[BEEF-vdW] Zr₃Ti₂NbNi₉ in Cm (remark: doubtful: it includes the strain energy of another functional's geometry): heat of formation = -0.27 eV per atom
[DFT-HSE06] beta-trilithium tantalate in C2/c (remark: doubtful: it includes the strain energy of another functional's geometry): heat of formation = -2.61 eV per atom
[DFT-PBEsol] Ag₂VPO₆ in C2/m: heat of formation = -1.69 eV per atom
[r2SCAN+SOC] Pd₈AuZn₂ in C2/m (remark: doubtful: it includes the strain energy of another functional's geometry): heat of formation = -0.29 eV per atom
[DFT-r2SCAN] YGeS in P4/nmm: heat of formation = -1.55 eV per atom
[DFT (LDA)] barium diazide in P2₁/m (remark: doubtful: it includes the strain energy of another functional's geometry): heat of formation = -0.49 eV per atom [lab value: formation enthalpy = -5.3 kcal/mol, or -0.0328 eV/atom]
[MACE-MPA-0 (machine-learned potential)] GaAl₂P₂Sb in Cm: heat of formation = -0.39 eV per atom
[DFT-r2SCAN] Ga₅AlN₅P in Cm: heat of formation = -0.63 eV per atom
[DFT-r2SCAN] Li₄Ba₂Cd₄SiGe₃ in Cm (remark: doubtful: it includes the strain energy of another functional's geometry): heat of formation = -0.43 eV per atom
[SG4] BiSbSe3 in Pmn21, sheet, 1 layer (remark: doubtful: it includes the strain energy of another functional's geometry): heat of formation = -0.26 eV per atom
[SevenNet-l3i5 (machine-learned potential)] CaBi₂O₄ in C2/m: heat of formation = -1.74 eV per atom
[r2SCAN+D4] Cs₂Br₂ClF₃ in P3m1 (remark: doubtful: it includes the strain energy of another functional's geometry): heat of formation = -1.79 eV per atom